- GdBaO6I (P312, No. 149): PBEsol magnetization M 0.78 μB/atom